| formula | symmetry | theory | remark | highest optical phonon frequency at Γ [cm^-1] |
|---|---|---|---|---|
| TiZrSi₂O₈ | Immm | GGA-PBEsol | without LO-TO splitting | 859 |